Calculated properties

According to HSE06 hybrid DFT, a defect pair of substitutional Ge on the Zr site and substitutional F on the O site in monoclinic ZrO2 (charge 0, spin 1/2, on the O site with 3 Zr at a mean 2.09 Å, about C1 symmetry, nucleus: Zr with 7 O at 2.06 to 2.28 Å, 3.74 Å from the atom with the most spin) (remark: this charge is never the stable one; the isotropic part lacks core polarization) has an axial ⁹¹Zr hyperfine coupling b (A∥ = a + 2b) of -0.66 MHz.